Simulation summary

[r2SCAN meta-GGA] Sr2RuIrSi2 in P-4m2: colour CIELAB (L*) = 65, colour CIELAB (a*) = 6, colour CIELAB (b*) = 4, colour CIELAB (C*) = 7
[r2SCAN meta-GGA] cubic Ta3SiN4 in Pm-3m (remark: metallic, and in good metals electrons carry most of the heat): bulk over shear modulus = 3.42, longitudinal sound speed = 5.78 km/s, transverse sound speed = 2.65 km/s, mean sound speed = 2.98 km/s, Debye temperature = 405 K, minimum lattice thermal conductivity = 1.3 W/(m K)